Computed values

* gaseous ZrMeF, name: fluoro(methyl)zirconium: CCSD(T)//ωB97X-D3(BJ) (remark: not checked against measurements) VDE (anion) 1.03 eV
* gaseous CoO, name: cobalt monoxide: r²SCAN-D4//ωB97X-D3(BJ) (remark: not checked against measurements; the double hybrid and the other functionals disagree; a ground state's spin is unsure) VDE (anion) 1.64 eV